1. rutile-structured TiO2 with 2 scandium substituted for titanium and 1 missing oxygen atom per 8 formula units, lowest arrangement found, (110) film at +2% biaxial strain, space group Imm2, the ideal rutile cell's axes a ≤ b: DFT-LDA (remark: not checked against measurements; for one orientation of the dopants) a-axis lattice constant 4.611 Å, length of lattice vector b 4.611 Å, unit-cell edge length c 3.085 Å, V_cell/Z 32.78 Å^3, greatest deviation of any interaxial angle from 90° 1.4 deg
2. rhodium aluminide [Pm-3m], [001](110) slip, under 2% compressive biaxial strain in the plane: PBEsol on r2SCAN geometries (remark: not checked against measurements) unstable SFE with out-of-plane relaxation only 1515 mJ/m²
3. β-Si3N4(0001) with 6.0 NH2/nm² and 6.0 NH/nm², band of the rock of NH2 bonded to Si (the 2nd highest in wavenumber of 3 such; one mode per cell) at the reacting site after the step N-H* + Hf(NMe2)4 → N-Hf(NMe2)3* + HNMe2, 1.5 nm² cell: DFT (PBEsol) (remark: not checked against measurements; the product may have lower forms; less sure, as it couples to atoms that were held) IR intensity per cell with the field normal to the surface 3.4 km/mol
4. supported In_3 cluster on bare TiN(111), Ti-terminated, lowest form found, unreacted with the surface: DFT (PBEsol) (remark: the same calculation in r2SCAN+rVV10 missed its lab check; the slab's magnetism may be an artefact) Eb = [n E_adatom/slab − E_cluster/slab − (n − 1) E_slab]/n 0.27 eV, detachment energy of one atom to an isolated adatom 0.50 eV, energy released per atom on forming the adsorbed cluster from free gas-phase atoms (positive if exothermic) 3.54 eV
5. Ca/Ti co-substituted wurtzite AlN with cation-site fractions of 16.7% Ca and 16.7% Ti, (0001) film at +2% biaxial strain, one quasi-random Al32Ca8Ti8N48 cell: r2SCAN+rVV10 effective CN of Al 3.9, d_mean(Al), bond length 1.918 Å, effective CN of Ca 4.2, d_mean(Ca), bond length 2.297 Å, effective CN of Ti 3.8, d_mean(Ti), bond length 1.937 Å
6. 2H-tungsten diselenide, interstitial Ni (Ni_i), in the growth that favours it most, with chemical potentials relative to the elements of 0 eV for Ni: r2SCAN+rVV10 with HSE06 band edges (remark: a lower state may be missing; not checked against measurements) defect formation energy at the valence band maximum (q = +1) 0.96 eV, defect formation energy at the valence band maximum (q = 0) 1.14 eV, formation energy with the Fermi level at midgap 1.14 eV
7. the aqueous equilibrium [Hf(C2H5NO2)(OH)4(H2O)] ⇌ [Hf(C2H4NO2)(OH)4]⁻ + H2O + H⁺, ligand, in any protonation state: glycinate: DLPNO-CCSD(T)/CBS//B3LYP-D4 plus ωB97M-V/SMD solvation with no outer waters and a literature proton hydration energy (remark: the same calculation in ωB97M-V/SMD missed its lab check; the method's mean absolute error on like measurements is 4.4 log units) −log Ka at 25 °C 4.4
8. sapphire (aluminum oxide), substitutional N on the O site (N_O), charge +2, spin 1/2, about C1 symmetry, nucleus: Al with 5 O at 1.85 to 1.99 Å and 1 N at 1.96 Å, 1.96 Å from the atom with the most spin: PBEsol on HSE06 geometries (remark: the isotropic part lacks core polarization) ²⁷Al Fermi contact coupling A_iso -17.3 MHz, b(²⁷Al) = (A∥ − A_iso)/2 0.52 MHz
9. amorphous InGaZnO4 of low density (5.53 g/cm³), O atom (bonded to 3 In; 3.80 Å from the defect) at an O vacancy holding two H (charge +2; as one H on metal and a hydroxyl; the missing O was bonded to 1 In, 1 Ga and 1 Zn; nearest metals Zn at 1.9 Å, In at 2.1 Å, Ga at 2.7 Å, Zn at 3.4 Å and Zn at 3.4 Å): DFT (r2SCAN) (remark: not checked against measurements; a learned potential made the glass; without the cell's charged background, about 0.2 eV higher per unit of positive charge; with the core hole its sign may differ) O 1s binding energy shift without final-state effects, relative to the O average in the defect-free film -0.04 eV, O 1s BE shift (initial state only, same atom, defective minus pristine) 0.22 eV
10. amorphous indium gallium zinc oxide with an atomic ratio of In:Ga:Zn = 5:1:6, In atom (bonded to 4 O; to 5 O without the defect; 2.72 Å from the defect) at an O vacancy holding one H (charge -1; as H on metal; the missing O was bonded to 1 In, 1 Ga and 1 Zn; nearest metals Ga at 1.8 Å, Zn at 2.1 Å, In at 2.7 Å, In at 3.0 Å and Zn at 3.0 Å): DFT (r2SCAN) (remark: not checked against measurements; a learned potential made the glass; it may ionize in a larger cell; metals trap two of the electrons, and in HSE06 such forms are almost never as stable as charge +1; includes a lasting rearrangement of the glass; without the cell's charged background, about 0.2 eV higher per unit of positive charge; with the core hole its sign may differ) In 1s binding energy shift without final-state effects, relative to the In average in the defect-free film 0.03 eV, In 1s BE shift (initial state only, same atom, defective minus pristine) 0.29 eV
11. reaction IF6⁺(g) → IF5(g) + F⁺(g): ωB97M-V//ωB97X-D3(BJ) (remark: not checked against measurements; unsure, as CCSD(T) disagrees) dissociation energy at 0 K 8.01 eV
12. NiAl [Pm-3m], in compression along [111], other stresses relaxed: DFT (r2SCAN) d(Ni–Al) of the most stretched bond at compressive strain εc = 10% 2.496 Å
13. O-covered Mo(110) (0.50 ML, threefold sites, 2×1), C atom (bonded to 3 H and C) of intact adsorbed HexSH, coverage 0.89 per nm²: RPBE ΔSCF on r2SCAN+rVV10 geometries (remark: its lab check passed, but had no case like this; at best metastable, as a reacted form is lower; the hole is probably overscreened in this small cell) EB(C 1s) (EF = 0, calibrated to one experimental line) 284.51 eV
14. amorphous SiO2 surface with 4.1 OH groups per nm², loss peak (mostly the O-H stretch of OH bonded to Si) in the infrared difference spectrum (after less before, reacting groups only, field normal to the surface, 20 cm-1 line width) of the step O-H* + O-MoCl4* → (O)2MoCl3* + HCl (earlier: MoCl5 binds at O-H and loses Cl as HCl), 1.5 nm² cell: r2SCAN+rVV10 (remark: not checked against measurements; one small patch, and a learned potential made the glass; the product may have lower forms) loss of infrared intensity per cell, expressed as that of a single line of equal height 51 km/mol
15. uncovered (0001) face of ruthenium, C atom (bonded to H, 2 C and Ru, and to Ru of the surface; one of 2 alike) of intact adsorbed (benzene)(1,3-cyclohexadiene)ruthenium, coverage 0.99 per nm²: RPBE ΔSCF on r2SCAN+rVV10 geometries (remark: not checked against measurements; partly dissociated, with a bond stretched by over 18%; at best metastable, as a reacted form is lower) core-level C 1s binding-energy shift (relative to C bonded to H, 2 C and Ru in gaseous Ru(C6H6)(chd), 1.41, 1.42 and 2.21 Å from its heavy neighbours, after adding the adsorbate-free surface's work function) -1.11 eV
16. gaseous CH2=CF, name: 1-fluorovinyl radical: ωB97X-D3(BJ) C–F bond length 1.310 Å, distance between the C atoms 1.311 Å, C-H bond length (min.) 1.081 Å, largest carbon–hydrogen bond length 1.087 Å
17. amorphous indium gallium zinc oxide with an atomic ratio of In:Ga:Zn = 2:1:2, O atom (bonded to 1 In, 1 Ga and 2 Zn at 1.98 to 2.21 Å), defect-free, quenched sample 3: LAK on r2SCAN geometries (remark: such values missed their lab check; a learned potential made the glass) C_Q (e²qQ/h) of ¹⁷O 1.56 MHz
18. ScCl3 + N2H4 → Sc(NH2NH)Cl2 + HCl (gas-phase protonolysis): CCSD(T)//ωB97X-D3(BJ) (remark: the same calculation in ωB97M-V missed its lab check on activation energies; the saddle lies below the separated products; its basis overbinds saddles with such heavy atoms, so the barrier is probably too low) activation enthalpy at 298 K relative to the separated reactants on the singlet surface -27.0 kJ mol⁻¹
19. hydroxylated monoclinic ZrO2(-111), with 4.5 bridging OH per nm², reaction O-H* + MoCl5 → O-MoCl4* + HCl at a full inhibitor layer of bis(dimethylamino)dimethylsilane (bound by SiMe2(NMe2)2 + H* → SiC4H12N* + C2H7N; 2.3 per nm²), less one molecule per cell,, 1.33 nm² cell, gas at 10 Pa: transition-state theory on ωB97M-V//r2SCAN+rVV10 (remark: not checked against measurements; with estimated vibrations) Arrhenius activation energy of the surface reaction starting from the adsorbed state at 400 °C 1.96 eV, log10 of the rate constant from the adsorbed state in s⁻¹ at 400 °C -1.1, log10 of the back-reaction rate constant in s⁻¹ at 400 °C 1.2, lg of the reactive collision probability at the surface at 400 °C 0.0
20. gaseous [BMe2(OAc)]2: PBE0-D3(BJ) permanent dipole moment 1.44 D, E_HOMO -7.54 eV, calculated H-L gap 6.73 eV, ZPE correction to the electronic energy 692.6 kJ mol⁻¹, standard molar entropy at 298 K 545 J/(mol K), wavenumber of the strongest IR-active mode in the harmonic approximation 1700 cm⁻¹
21. c-silicon, pair made of B on a lattice site and S on a lattice site (B_Si–S_Si), charge 0, spin 1/2, about C3v symmetry, nucleus: S with 3 Si at 2.32 to 2.33 Å, part of the defect, 3.06 Å from the atom with the most spin: hybrid DFT (HSE06) (remark: probably depends on the cell's size) ³³S nuclear quadrupole coupling constant 20.4 MHz, asymmetry parameter η 0.00, atomic spin population (Voronoi partitioning) 0.025 electrons, s-projected spin magnetization within the atom's PAW sphere 0.025 electrons, p-orbital spin population in the atom's PAW sphere -0.009 electrons
22. initially bare Si0.5Ge0.5(100), with buckled dimers (p(2×2)), after adsorbing 13.1 Br per nm², removal of one surface atom as GeBr4(g), 1.23 nm² cell: HSE06//r2SCAN+rVV10 (remark: not checked against measurements; a rebuilt layer, which a real surface needn't reach; an upper bound; one random arrangement of the alloy) energy of removal at the most favourable site found, using surface ligands where any are needed 0.68 eV
23. pyrite-type nickel diarsenide [Pa-3], r2SCAN structure: hybrid DFT (HSE06) vF (Fermi-surface average) 4.67 ×10⁵ m/s
24. copper dialuminide [I4/mcm], vacancy-assisted Ag migration, on Al's site, paired with a vacancy of Al: optB86b-vdW on r2SCAN geometries (remark: the same calculation in r2SCAN missed its lab check) diffusion activation energy at constant vacancy concentration 0.42 eV
25. nickel disilicide [Fm-3m], free-standing (110) slab, 0.76 nm thick,, 4 atomic layers: PBEsol on rescaled r2SCAN geometries (remark: this method missed its lab check on elements' work functions) WF 4.65 eV
26. polar orthorhombic (Pca21) ZrO2 with Nd on 6.25% of the cation sites and compensating vacancies on 1.56% of the O sites, stress-free, one quasi-random Zr30Nd2O63 cell: DFT (r2SCAN) (remark: not checked against measurements) average high-frequency dielectric constant ε∞ 4.98
27. amorphous In-Ga-Zn oxide (In:Ga:Zn = 1:3:2), O atom (bonded to 1 In, 1 Ga and 1 Zn; 3.02 Å from the defect) at an O vacancy (charge 0; the missing O was bonded to 1 In, 1 Ga and 2 Zn; nearest metals Ga at 1.4 Å, Zn at 1.4 Å, In at 2.5 Å, Zn at 2.7 Å and Zn at 3.4 Å): HSE06 on r2SCAN geometries (remark: such values missed their lab check; a learned potential made the glass) C_Q (e²qQ/h) of ¹⁷O 5.13 MHz
28. free-standing (0001) film of 4 cation layers cut from hexagonal (P-3m1) La2O3, indexed on a 3.9 × 3.9 × 6.1 Å cell, in-plane lattice relaxed, with areas as cut, bare: r2SCAN+rVV10 (remark: not checked against measurements; the k-mesh can miss a band edge) mean electron affinity χ of the two faces, referenced to the bulk conduction band minimum 1.54 eV
29. calcium disilicide [R-3m], Ca monovacancy (V_Ca): r2SCAN + dilute-defect thermodynamics (remark: this method missed its lab check on diffusion in compounds) apparent defect formation energy at 300 °C, stoichiometric composition 0.99 eV, apparent defect formation energy at 300 °C, 0.2 at.% excess Ca 2.96 eV, apparent defect formation energy at 300 °C, 0.2 at.% excess Si 0.00 eV
30. reaction NbH3Cp2(g) + 2 Si2H6(g) → NbSi2(s) + 2 cyclo[CH(SiH3)CHCHCHCH](g) + 9/2 H2(g): CCSD(T) with measured sublimation enthalpies and rev-vdW-DF2's formation energy of the solid reaction enthalpy ΔH at T = 298 K -1.40 eV
31. monoclinic hafnia [P21/c], pair made of substitutional In on the Hf site and an O monovacancy (In_Hf–V_O), charge 0, spin 1/2, on the O site with 3 Hf at a mean 2.08 Å, about C1 symmetry, nucleus: Hf with 6 O at 2.03 to 2.16 Å, 3.86 Å from the atom with the most spin: hybrid DFT (HSE06) (remark: this charge is never the stable one; the isotropic part lacks core polarization) Hf-177 isotropic HFCC 59.4 MHz, ¹⁷⁷Hf anisotropic hyperfine parameter b (A∥ = a + 2b) 5.99 MHz
32. gas-phase ion-pair formation e⁻ + RuMe(CO)2 → Ru(CO)2⁺ + CH3⁻ + e⁻: ωB97M-V//ωB97X-D3(BJ) (remark: not checked against measurements) thermodynamic threshold energy at 0 K 9.46 eV